r2SCAN run on O7 Sc5 (P-1) finished: ΔH_f = -3.64 eV per atom
r²SCAN+U run on Y3VO6 (Cmc21) finished: ΔH_f = -3.55 eV per atom
r2SCAN run on Na2AgP (Cmcm) finished: ΔH_f = -0.43 eV per atom
r2SCAN run on Cu1 Ru6 Ta5 (Immm) finished: ΔH_f = -0.38 eV per atom
r2SCAN run on half-Heusler ZrNiSn (F-43m) finished: ΔH_f = -0.75 eV per atom
HSE06 run on Gd2 Ni2 O5 (P4/mmm) finished: ΔH_f = -2.35 eV per atom
r2SCAN run on K2 O2 Zn1 (Ibam) finished: ΔH_f = -1.48 eV per atom
r2SCAN run on Mo1 Re2 Ti1 (Fm-3m) finished: ΔH_f = -0.34 eV per atom